First-principles data

PBEsol on HSE06 geometries predicts that boron substituting for carbon next to beryllium substituting for silicon (BC–BeSi) in 4H-SiC in P6_3mc, #186 (4H polytype, charge -2, spin 1/2, on the hexagonal site of Si and the quasi-cubic site of C, about Cs symmetry, nucleus: C with 4 Si at 1.88 to 1.91 Å, 3.08 Å from the atom with the most spin) has an isotropic HFCC for ¹³C of 13.2 MHz, a dipolar part of the ¹³C hyperfine interaction, (A∥ − A_iso)/2 of 2.93 MHz and a spin density integrated over the atom's Voronoi cell of 0.029 electrons.

DD-PBE0 on HSE06 geometries gives Mn on C's site in C in Fd-3m (charge +1, spin 1, about C3v symmetry, nucleus: C with 4 C at 1.53 to 1.55 Å, 3.91 Å from the atom with the most spin, mean of 12 alike) an isotropic HFCC for ¹³C of -0.80 MHz, a dipolar part of the ¹³C hyperfine interaction, (A∥ − A_iso)/2 of -0.15 MHz and a spin density integrated over the atom's Voronoi cell of -0.003 electrons.